Simulation summary

When a neutral In vacancy (V_In) (12-fold site) in monoclinic In5Rh2 in No. 12 (supercell of 28 atoms) is calculated with r2SCAN meta-GGA, the average nearest-neighbor outward relaxation at the defect site is -0.101 Å and the maximum change in position of a host atom is 0.659 Å.